Computed values

Q: What does r2SCAN give for the (100) surface of NaMoSbO5 (P21/c) (ending in Sb over O)?
A: The Δz of surface Sb (positive away from the slab center) is -0.10 Å.

Task: estimate the r2SCAN result for the (110) surface plane of silver gold sulfide AgAuS4 (P2/c, no. 13) (S termination above S).
Answer: Δz of surface S (positive away from the slab center) 0.00 Å

Q: What does r2SCAN give for the Na2Cu2Si4O11(01-1) surface (P-1, no. 2) (Cu termination above NaO)?
A: The Δz of surface Cu (positive away from the slab center) is -0.64 Å.

Task: estimate the r²SCAN+rVV10 result for the Al(OH)2Br·2H2O(100) surface (C2/c, no. 15) (half a plane of H termination above half a plane of H and O).
Answer: Δz of surface H (positive away from the slab center) -0.03 Å

Task: estimate the r2SCAN result for the (100) surface of fluorite-type PtGa2 (Fm-3m) (ending in half a plane of Pt over 2 Ga).
Answer: Δz of surface Pt (positive away from the slab center) -0.39 Å

Task: estimate the r2SCAN result for the (110) surface of Ag2CdGeS4 (Pmn21) (ending in Cd over S).
Answer: Δz of surface Cd (positive away from the slab center) -0.73 Å

Task: estimate the r2SCAN result for the (111) surface plane of silver copper fluoride Ag2CuF4 (Cmmm, no. 65) (half a plane of Ag termination above F).
Answer: Δz of surface Ag (positive away from the slab center) -1.20 Å

Task: estimate the r2SCAN result for the (11-20) surface of Ni2Ge (P63/mmc) (ending in Ni2Ge over Ni2Ge).
Answer: Δz of surface Ge (positive away from the slab center) 0.18 Å

Task: estimate the r2SCAN result for the (100) surface plane of YCu4Au intermetallic (F-43m, no. 216) (half a plane of Au termination above 2 Cu).
Answer: Δz of surface Au (positive away from the slab center) -0.34 Å

Q: What does r2SCAN give for the B2 TaRu(100) surface (Pm-3m, no. 221) (half a plane of Ru termination above Ta)?
A: The Δz of surface Ru (positive away from the slab center) is -0.32 Å.

Task: estimate the r²SCAN+rVV10 result for the (40-1) surface plane of manganese niobium selenide Mn2NbSe6 (C2/m, no. 12) (Se (out of MnSe) termination above Mn (out of MnSe) and Se).
Answer: Δz of surface Se (positive away from the slab center) -0.08 Å

Q: What does r2SCAN give for the (001) surface of Ba2CoAuN (P4/mmm) (ending in half a plane of CoAu over Ba2N)?
A: The Δz of surface Co (positive away from the slab center) is -0.09 Å and the Δz of surface Au (positive away from the slab center) is 0.17 Å.

Task: estimate the r2SCAN result for the CrB-type MnB(010) surface (Mn termination above B).
Answer: Δz of surface Mn (positive away from the slab center) 0.10 Å

Task: estimate the r2SCAN result for the (10-10) surface plane of yttrium platinum arsenide YPtAs (P63/mmc, no. 194) (0.5 Y (out of 2 Y) termination above Pt (out of PtAs), As (out of PtAs), 1.5 Y (out of 2 Y) and PtAs).
Answer: Δz of surface Y (positive away from the slab center) -0.61 Å

Q: What does r²SCAN+rVV10 give for the (0001) surface of NaGdSe2 (R-3m) (ending in half a plane of Na over Se)?
A: The Δz of surface Na (positive away from the slab center) is -0.43 Å.

Q: What does r²SCAN+U give for the Zn2VO(PO4)2(100) surface (I4cm, no. 108) (half a plane of VO termination above O)?
A: The Δz of surface V (positive away from the slab center) is -1.11 Å and the Δz of surface O (positive away from the slab center) is 0.36 Å.

Task: estimate the r2SCAN result for the (0001) surface plane of titanium lead oxide Ti6Pb2O (P-3m1, no. 164) (half a plane of O termination above Pb).
Answer: Δz of surface O (positive away from the slab center) -0.35 Å

Q: What does r2SCAN give for the (001) surface plane of zinc tin phosphide ZnSnP2 (P-4m2, no. 115) (half a plane of Zn termination above P)?
A: The Δz of surface Zn (positive away from the slab center) is -1.00 Å.

Task: estimate the r2SCAN result for the (11-20) surface of SrRh6SiAs3 (P-6m2) (ending in As over 2 Rh).
Answer: Δz of surface As (positive away from the slab center) 0.04 Å

Q: What does r2SCAN give for the CrB-type YSi(001) surface (Cmcm, no. 63) (YSi termination above YSi)?
A: The Δz of surface Y (positive away from the slab center) is 0.04 Å and the Δz of surface Si (positive away from the slab center) is 0.05 Å.

Task: estimate the r²SCAN+U result for the (010) surface plane of strontium manganese oxide Sr7Mn4O12 (P21/c, no. 14) (O termination above O, SrMn and O).
Answer: Δz of surface O (positive away from the slab center) -0.06 Å

Q: What does r2SCAN give for the (010) surface of HfZr2NiRh2Al3 (Amm2) (ending in Zr over Rh)?
A: The Δz of surface Zr (positive away from the slab center) is -0.24 Å.

Task: estimate the r²SCAN+U result for the (011) surface of Mg2Mn(PO4)2 (P21/c) (ending in O over Mg, O, P and O).
Answer: Δz of surface O (positive away from the slab center) -0.12 Å

Q: What does r2SCAN give for the (111) surface of Cu3Si (Pm-3m) (ending in Cu3Si over Cu3Si)?
A: The Δz of surface Cu (positive away from the slab center) is 0.00 Å and the Δz of surface Si (positive away from the slab center) is 0.05 Å.